Computed values

The (110) surface of SnO(SO4) (C2/c) (ending in O over OS, from the bulk band edges) was studied in DFT (r2SCAN), where its CBM depth below vacuum equals 6.12 eV.

Within r2SCAN+rVV10, a (10-10)-oriented Br<sub>3</sub>CsMg surface (P6<sub>3</sub>/mmc) (top layer CsBr, then 2 Br) is found to have an isotropic surface stress f (tensile positive) of 0.0 N/m.

a (11-20)-oriented KMo<sub>6</sub>S<sub>8</sub> surface (R-3) (top layer S, then MoS) was studied in DFT (r2SCAN), where its isotropic surface stress f (tensile positive) equals 0.0 N/m.

Within r2SCAN+rVV10 with HSE06 band edges, antimony substituting for selenium (Sb<sub>Se</sub>) in AgP<sub>2</sub>ScSe<sub>6</sub> (P-31c) (defect formation energy minimized over growth conditions) (remark: further charges may be stable) is found to have a ΔH<sub>f</sub> (E<sub>F</sub> = E<sub>VBM</sub> + E<sub>g</sub>/2) of 1.75 eV.